Calculated properties

Task: estimate the r2SCAN+D3(BJ) result for SnGeS2Se2 (Cm) (+2% biaxial strain in the (100) plane) (remark: doubtful).
Answer: average electron effective mass 0.31 m_0

Q: What does r2SCAN+D3(BJ) give for CeNF (R-3m) (remark: doubtful)?
A: The average electron effective mass is 6.10 m_0.

Task: estimate the r2SCAN+D3(BJ) result for C18H14N2S4 (P21/c).
Answer: average electron effective mass 2.97 m_0

Task: estimate the HSE06+D3(BJ) result for C10H10F4N2Pt (C2/m).
Answer: average electron effective mass 1.36 m_0

Q: What does r²SCAN give for BaSrBi4O12 (C2/m) (-0.8% biaxial strain in the (001) plane)?
A: The average electron effective mass is 0.43 m_0.

Q: What does r²SCAN give for HfGeSi2O8 (P3)?
A: The average electron effective mass is 0.61 m_0.

Q: What does PBEsol give for RbKLiSb (P-6m2)?
A: The average electron effective mass is 0.15 m_0.

Task: estimate the r²SCAN result for Ga3AlBP5 (R3m).
Answer: average electron effective mass 0.22 m_0

Task: estimate the PBEsol result for Sr2IrO4 (P4/mmm) (remark: doubtful: the gap is so narrow that the bands may be inverted).
Answer: average electron effective mass 7.96 m_0

Task: estimate the PBEsol result for NaYCo4O8 (F-43m).
Answer: average electron effective mass 0.99 m_0

Q: What does r2SCAN+D3(BJ) give for SnPt2Se6 (C2/m)?
A: The average electron effective mass is 0.42 m_0.

Task: estimate the WC result for Li9NTe3 (Pm-3m).
Answer: average electron effective mass 0.31 m_0